Computed values

We ran r2SCAN on interstitial Rh in amorphous Hf$_{2}$Si$_{2}$O$_{5}$N$_{2}$ (0 charge state, average over supercells) (remark: a learned potential made the glass) and found that its Bader charge of Rh (at the transition state of migration) is 0.13 e, its net spin moment (at the transition state of migration) is 1 μB, its distance from Rh to its nearest atom (at the transition state of migration) is 2.12 Å and its strain energy of the glass (at the transition state of migration) is 1.57 eV.
We ran r2SCAN on rhodium diffusion via vacancies in cubic OsAl [Pm-3m] (Os-site substitutional–vacancy pair, vacancy also on the Os site) and found that its Bader charge of Rh (at the transition state) is -1.75 e, its magnetic moment of Rh (at the transition state) is 0 μB, its relaxation volume (at the transition state) is 1.7 Å³, its shortest Rh-Al distance (at the transition state) is 2.59 Å and its shortest Rh-Os distance (at the transition state) is 2.91 Å.
When rhodium interstitial migration in tetragonal Ta$_{4}$N$_{3}$ [I4/mmm] (defect rock salt, vacancies ordered) is calculated with r2SCAN, the Bader charge of Rh (at the transition state) is -1.41 e, the magnetic moment of Rh (at the transition state) is 0 μB, the relaxation volume (at the transition state) is 20.7 Å³, the shortest Rh-Ta distance (at the transition state) is 2.37 Å and the shortest Rh-N distance (at the transition state) is 2.91 Å.